Calculated properties

gaseous TeCl(hmds), hmds: bis(trimethylsilyl)amido | PBE0-D3(BJ) | Te-Cl bond distance, center to ligand: 2.367 angstrom | Te-N bond distance, center to ligand: 1.989 angstrom | IAO charge on the central Te: 0.61 e | Bader partial charge on the Te centre: 0.90 e
gaseous TeCl(OEt) | PBE0-D3(BJ) | Te-Cl bond distance, center to ligand: 2.337 angstrom | Te-O bond distance, center to ligand: 1.931 angstrom | IAO charge on the central Te: 0.72 e | Bader partial charge on the Te centre: 1.01 e
gaseous TeCl(OMe)⁺, doublet, cation of: chloro(methoxo)tellurium | ωB97X-D3(BJ) | internuclear separation R(Te–Cl): 2.241 angstrom | internuclear separation R(Te–O): 1.862 angstrom | angle subtended at Te by Cl and O: 102 deg
gaseous TeCl(SH)⁻, doublet, anion of: chloro(sulfanyl)tellurium | ωB97X-D3(BJ) | internuclear separation R(Te–Cl): 2.688 angstrom | internuclear separation R(Te–S): 2.485 angstrom | angle subtended at Te by Cl and S: 159 deg
gaseous TeCl(NEtMe)⁺, doublet, cation of: chloro(ethylmethylamido)tellurium | ωB97X-D3(BJ) (remark: the ion is at best metastable) | internuclear separation R(Te–Cl): 2.263 angstrom | internuclear separation R(Te–N): 1.956 angstrom | angle subtended at Te by Cl and N: 99 deg